DFT results

Ba2MgZn3Si4 [P-4m2] was studied in DFT (r2SCAN), where its EFG Vzz (Ba) equals 4.99 ×10²¹ V/m², its asymmetry parameter of the electric field gradient at Ba equals 0.24, its Ba quadrupolar coupling constant CQ (absolute value) equals 28.5 MHz, its position of the highest-frequency peak in the barium NQR spectrum equals 14.4 MHz, its EFG Vzz (Mg) equals -0.77 ×10²¹ V/m² and its asymmetry parameter of the electric field gradient at Mg equals 0.00.